DFT results

Ru(0001)-(2×2) with 0.25 ML of O in hcp sites, Mo atom (in C6H6Mo; bonded to 6 C, and to O and 3 Ru of the surface) of reacted Mo(C6H6)2 (split into C6H6Mo (on O and Ru) and C6H6 (with no bond to the surface)), at a coverage of 0.99/nm²; PBEsol ΔSCF on r2SCAN+rVV10 geometries (remark: its lab check passed, but had no case like this; its calibration, in a metal, may not carry over; other products may be lower; less sure for a transition metal in a compound); Mo 3d5/2 core-level binding energy relative to EF (calibrated against one experimental peak): 228.02 eV
dissociation of an isolated SnF2(NH2) molecule into SnF(NH2) and F⁻ upon capture of a free electron; B2GP-PLYP-D3(BJ)//ωB97X-D3(BJ) (remark: not checked against measurements); minimum energy thermochemically required for the reaction at 0 K: -0.52 eV
wurtzite GaN with 4.17% B on the cation sublattice, (0001) layer, -2% biaxial strain, one quasi-random Ga46B2N48 structure, lowest polarization-inversion path found with no constraint on the path, 48 formula units; DFT-LDA (remark: not checked against measurements); ΔEsw (switching barrier): 127.0 meV per formula unit
a-In–Ga–Zn–O with cation ratio In:Ga:Zn = 2:1:3, In atom (bonded to 6 O; to 5 O without the defect; 3.81 Å from the defect) at an O vacancy holding two H (charge 0; as two H on metals; the missing O was bonded to 1 In and 2 Zn; nearest metals Zn at 2.2 Å, In at 2.2 Å, Zn at 2.4 Å, In at 2.9 Å and Zn at 3.2 Å); HSE06 on r2SCAN geometries (remark: such values missed their lab check, which had only other elements; a learned potential made the glass; the sign means little, as η is near 1); ¹¹⁵In nuclear quadrupole coupling constant (C_Q): 169 MHz